First-principles data

Calculations on the band of the bend of OH bonded to three La (the highest in wavenumber of 4 such; one mode per cell) at the reacting site before the step O-H* + HfCl4 → O-HfCl3* + HCl on hydroxylated hexagonal La2O3(0001), with 10.0 OH per nm² (1.2 nm² cell) with r²SCAN+rVV10 (remark: such values missed their lab check in r2SCAN+rVV10; one of several forms of this termination) yield a harmonic vibrational frequency of 736 cm^-1 and a harmonic vibrational frequency upon H-to-D isotopic substitution of 531 cm^-1.
With harmonic transition-state theory on optB88-vdW//rev-vdW-DF2, we obtain for the reaction Al(CH3)2Cl* → Al(CH3)Cl* + CH3* on Al/Rh-terminated RhAl(110) precovered with 5.9 Cl per nm² (1.01 nm² cell) (remark: the same calculation in rev-vdW-DF2 missed its lab check on clean surfaces' barriers; the barrier may be too high, as the path starts above the reactants' lowest state; the layer rearranges into a higher form than its reference, and a lower one may exist; may be too fast, as any rise to the separated fragments isn't counted) a log10 of the reactive sticking probability at 300 °C, assuming no blocking by the layer of -0.9.
With r²SCAN molecular dynamics, we obtain for the recoil ejection of B from the surface of free monolayer of h-BN (kick 50° from the outward normal at a random open azimuth to the B atom, which has 3 B-N bonds to the surface and is outermost, 4.06 nm² cell at 0 K) (remark: not checked against measurements) an outward kinetic energy of the emitted boron atom far from the surface, estimated for a recoil of 20.46 eV of 0.04 eV, an outward kinetic energy of the emitted boron atom far from the surface, estimated for a recoil of 22.36 eV of 1.33 eV and an outward kinetic energy of the emitted boron atom far from the surface, estimated for a recoil of 37.27 eV of 9.61 eV.
With r²SCAN+rVV10, we obtain for the etch step (*O)3Si(OSi(CH3)3) + HF(g) + NH3(g) → (*O)3SiF + NH3(g) + Si(CH3)3(OH)(g) (HF replacing OSi(CH3)3, with NH3 as the proton's relay) on a-SiO2 with 2.1 OSiMe3/nm² and 2.1 OH/nm² (four-coordinate Si site, Si-O = 1.59/1.61/1.65/1.65 Å in the initial state, 1.59 Å bond dissociates, 1.45 nm² periodic cell) (remark: one patch of a glass that a learned potential made; one site of one small amorphous model) a post-reaction outward dipole of the simulation cell minus that of the pre-reaction surface (any gas-phase product excluded) of -0.07 e Å.
Calculations on a lead substitutional on zirconium in baddeleyite (ZrO2) (total spin moment of 1 μB in the -1 charge state and 0 μB in the -2 charge state) with DD-r²SCAN (remark: one charge is never the lowest (negative U); such values missed their lab check) yield an energy released on relaxing charge state -1 from the equilibrium geometry of charge state -2 to its own of 1.02 eV, a S (q = -1, from the q = -2 geometry) of 19, an accepting-mode phonon energy ħΩ for charge state -1, along the -1/-2 configuration coordinate of 49 meV, an energy released on relaxing charge state -2 from the equilibrium geometry of charge state -1 to its own of 1.06 eV, a S (q = -2, from the q = -1 geometry) of 20 and an accepting-mode phonon energy ħΩ for charge state -2, along the -1/-2 configuration coordinate of 47 meV.
Calculations on a carbon substitutional on oxygen in wurtzite ZnO (μ_tot(q = +6) = 0 μB, μ_tot(q = +5) = 1 μB, q = +6 in a metastable atomic configuration) with DD-r²SCAN (remark: one charge is never the lowest (negative U); an unsure charge correction; one vibration describes it poorly; from an extrapolated curve; such barriers missed their lab check, and real ones can be far lower) yield a Marcus barrier for electron capture in charge state +6 of 0.07 eV and a Marcus barrier height for hole trapping at the defect with charge +5 of 0.00 eV.
Calculations on an intermediate complex in the gas-phase addition reaction of VOCl3 with BCl3 giving V(BCl2O)Cl4 (spin multiplicity 1, containing both the breaking and the forming bonds) with PW6B95-D3(BJ)//ωB97X-D3(BJ) (remark: not checked against measurements) yield a relative enthalpy ΔH at 298 K (isolated reactants taken as zero) of 48.3 kJ mol⁻¹.
With DFT-r2SCAN, we obtain for a Ga atom (bonded to 5 O; 3.05 Å from the defect) at an O vacancy holding two H (charge +2; as one H on metal and a hydroxyl; the missing O was bonded to 3 Ga; nearest metals Ga at 2.0 Å, Ga at 2.1 Å, Ga at 2.3 Å, Ga at 2.8 Å and Ga at 3.1 Å) in amorphous indium gallium oxide with an atomic In:Ga ratio of 1:2 (remark: not checked against measurements; a learned potential made the glass; without the cell's charged background, about 0.2 eV higher per unit of positive charge; with the core hole its sign may differ) an initial-state gallium 1s core-electron binding energy minus its mean value in the film without defects of 0.24 eV and a Ga 1s binding energy shift in the initial-state approximation, relative to the same atom without the defect of 0.21 eV.
Calculations on silicon at an interstitial site in monoclinic Ga2O3 (+4 charge state, excluding phonon scattering by free carriers, isotropic average) with r²SCAN + T-matrix and Boltzmann transport (remark: this method missed its lab check on dopants that give free carriers; the defect's scattering is probably a little low; rough, as a distortion around the defect is nearly unstable) yield a critical defect concentration for a 10% drop in κL at room temperature of 6.3e+18 cm⁻³ and a critical defect concentration for a 50% drop in κL at room temperature of 1e+20 cm⁻³.
Calculations on lithium at an interstitial site paired with a carbon substitutional on oxygen in monoclinic HfO2 (charge -1, on the O site with 4 Hf at 2.14 to 2.25 Å, atom: C with 1 Li at 2.13 Å, 4 Hf at 2.13 to 2.18 Å and 3 O at 2.67 to 2.73 Å, part of the defect) with DFT-r2SCAN yield a ground-state partial charge on carbon from Bader analysis of -1.90 e.
With LAK ΔSCF on r²SCAN geometries, we obtain for the O atom (of those within 4 Å) whose 1s level changes most at interstitial H (charge -1) in amorphous In-Ga-Zn oxide (In:Ga:Zn = 5:1:6) (remark: not checked against measurements; a learned potential made the glass; without the cell's charged background, about 0.2 eV higher per unit of positive charge; some sites include a lasting rearrangement of the glass; most sites probably have a lower form) a mean O 1s core-level binding-energy shift over 28 sites (relative to the O mean in the defect-free film) of -0.08 eV, an O 1s core-level shift (CLS) from the mean O 1s BE of the defect-free film, minimum across 28 sites of -0.92 eV, an O 1s core-level binding energy shift relative to the O average in the defect-free film (maximum over 28 sites) of 0.82 eV and an average O 1s BE shift for the 5 sites with 1 In and 3 Zn nearest neighbors (vs. the O mean in the defect-free film) of -0.01 eV.
Calculations on the gas-phase dissociation Ti(NHtBu)(OMe)3 → Ti(NHtBu)(OMe)2 + OCH3 with B2GP-PLYP-D3(BJ)//ωB97X-D3(BJ) (remark: not checked against measurements) yield a BDE(0 K) of 4.24 eV.
With DFT-r2SCAN, we obtain for C on N's site with added H near the interface of Al2O3 on GaN(0001) (at a depth of 4.1 Å in GaN, measured from interface 1 between its Ga face (0001) and Al2O3) (remark: one site in one model; this method missed its lab check) a length of the C-H bond, charge 0 of 1.095 Å, a harmonic C–H stretching wavenumber in charge state 0 of 3014 cm^-1, an anharmonically corrected C-H stretching frequency, q = 0 of 2882 cm^-1, a harmonic ω(C-D) at charge state 0 of 2213 cm^-1 and a C-D stretch frequency including anharmonicity, defect charge 0 of 2141 cm^-1.
Calculations on antisite zinc on the gallium sublattice paired with antisite gallium on the zinc sublattice in InGaZnO4 (space group P2/m, monoclinic) (ordered-cation model, N↑ − N↓ equivalent to 1 μB at q = +1 and 0 μB at q = 0, q = +1 not in its lowest-energy configuration but a metastable one) with HSE06 + one-dimensional multiphonon theory (remark: from an extrapolated curve; such values missed their lab check badly, and real capture can be far faster) yield a direct MPE hole capture cross section at room temperature (initial charge 0) of 1.7e-16 cm², a direct MPE hole capture cross section at 150 K (initial charge 0) of 2.8e-17 cm², a direct MPE hole capture cross section at 450 K (initial charge 0) of 4e-16 cm², a direct multiphonon rate coefficient for hole capture at room temperature into the defect with initial charge q = 0 of 1.4e-09 cm³/s and an apparent activation energy Eσ for hole capture at charge 0, from the cross-section near 300 K of 0.06 eV.
With r²SCAN+rVV10 on rescaled PBEsol geometries, we obtain for the (100) Pt surface (space group Fm-3m, cubic) (no reconstruction) (remark: not checked against measurements) an E_surf of 2.41 J m⁻². As measured, Pt (Fm-3m) has a mean surface energy of 2.28 J/m² (solid at melting point).
Calculations on O at a vacancy trap on the Si sublattice of CoSi2 (space group Fm-3m, cubic) with r²SCAN+rVV10 on rescaled r²SCAN geometries (remark: not checked against measurements) yield a log₁₀ cv for 50% O trapping at 100 °C (cv in vacancies per host atom) of -5.4, a log₁₀ cv for 50% O trapping at 400 °C (cv in vacancies per host atom) of -2.9 and a log₁₀ cv for 50% O trapping at 800 °C (cv in vacancies per host atom) of -1.6.
Calculations on the reaction Si-O + CH3OH → Si-OCH3 + H-O of one molecule with one Si-O bond in porous carbon-doped oxide (SiCOH) with a methyl-to-silicon ratio of 2:3 (Si27C18O45H54 supercell) (site selected as typical, Si–O distance 1.62 Å, first shell of 3 O and 1 C for the attacked Si and 2 Si for the leaving O, Si–O–Si = 139°) with r²SCAN on r²SCAN+rVV10 geometries (remark: the same calculation in r2SCAN+rVV10 missed its lab check on reaction energies; the glass is a bond-switching model) yield an energy of reaction from the separated gas molecule and glass, negative when energetically favored of 0.28 eV.
Calculations on an O atom (bonded to 2 In and 1 Zn; 2.78 Å from the defect) at an O vacancy holding two H (charge 0; as two H on metals; the missing O was bonded to 1 In and 2 Ga; nearest metals Ga at 2.0 Å, Ga at 2.2 Å, In at 2.7 Å, In at 3.4 Å and In at 3.6 Å) in amorphous In-Ga-Zn oxide (In:Ga:Zn = 3:1:1) with DFT-r2SCAN (remark: such values missed their lab check; a learned potential made the glass) yield a C_Q(¹⁷O) of 5.65 MHz and a quadrupolar asymmetry parameter ηQ of 0.09.
With HSE06 on r²SCAN geometries, we obtain for As-doped ZnO (P63mc, 2.78% of Zn sites substituted, 1.2×10²¹ cm⁻³) (periodic array of neutral dopants, undoped r2SCAN lattice, site symmetry m, no SOC) (remark: not checked against measurements; another form is close in energy, and other methods may prefer it) a M_rms·V_cell for dopant scattering of electrons (q = 0.60 Å⁻¹, states 1.05 eV from Ec) of 160 eV Å³.
With r²SCAN ΔSCF on r²SCAN+rVV10 geometries, we obtain for a C atom (in C6H18N3Ti; bonded to 3 H and N; C-N 1.44 Å) of the adsorbed product of the step Ti(NMe2)4 → Ti(NMe2)3* + NMe2* on bare Mo(110) slab (coverage = 0.89/nm2) (remark: not checked against measurements; the product may have lower forms) an initial-state part of the C 1s shift (relative to C bonded to 3 H and N in gaseous Ti(NMe2)4, a mean over 8 such atoms, after adding the adsorbate-free surface's work function) of 1.30 eV.
With transition-state theory with Eckart tunneling on PBE0-D3(BJ)//ωB97X-D3(BJ), we obtain for the abstraction reaction NH2 + Rh(Me-amd)(CO)2 → NH3 + Rh(CH3NC(CH2)NCH3)(CO)2 (gas phase) (Me-amd: N,N'-dimethylacetamidinate) (remark: not checked against measurements) a log10 of the high-pressure-limit rate constant (cm³ molecule⁻¹ s⁻¹) at 100 °C of -15.1, a log10 of the high-pressure-limit rate constant (cm³ molecule⁻¹ s⁻¹) at 200 °C of -14.8, a log10 of the high-pressure-limit rate constant (cm³ molecule⁻¹ s⁻¹) at 300 °C of -14.5 and a log10 of the high-pressure-limit rate constant (cm³ molecule⁻¹ s⁻¹) at 400 °C of -14.3.
With PBE0-D3(BJ)/SMD//B3LYP-D4, we obtain for the aqueous cleavage of the Ti-O bond of Ti(OH)3-OTi(OH)3 (a cluster model of TiO2) by HF with H3O⁺ (3 further explicit waters, etchant at 1 mol/L, its parts already together, a path on which the metal first binds the new group) (remark: this method missed its lab check; no saddle was found, so a constrained structure stands in for it; includes the metal's uptake of water; the metal may hold too few waters; forms with a further bridge, which can be much lower, were left out) a free energy of the second transition state (Ti–O bond breaking) relative to the isolated reactants at 25 °C of -4.1 kJ mol⁻¹.
With HSE06-D3(BJ)//r²SCAN+rVV10, we obtain for the reaction Ti(SCH3)4* + 4 H* (on O) → Ti vacancy holding 4 H + Ti(SCH3)4(g) at a top Ti atom (originally bonded to 5 O) on clean TiO2(110) (rutile) (surface unit cell of 1.15 nm²) (remark: not checked against measurements; a state may be metastable; sensitive to the slab's thickness) an energy change on desorption of the etch product of 3.60 eV.
With r²SCAN+rVV10 on r²SCAN geometries, we obtain for an Zn atom inserted into amorphous Si2N2O (mean over the most stable site of each cell) (remark: not checked against measurements; a learned potential made the glass; the guest binds to a flaw of the glass in some cells) a (2+/0) level relative to the valence band maximum of 1.07 eV.